a free-standing (112) film of 6 cation layers cut from anatase (I41/amd) TiO2, with 1 × (O replaced by 2 F) on each face per 29 Å² cell by r²SCAN+rVV10 (remark: not checked against measurements) → longitudinal surface stress along the 5.34 Å edge of the surface cell (negative if compressive) -0.59 N/m, τ⊥ (surface stress normal to the 5.34 Å cell edge, tension positive) 0.01 N/m, magnitude of the surface stress fxy (x along the 5.34 Å cell edge) 0.49 N/m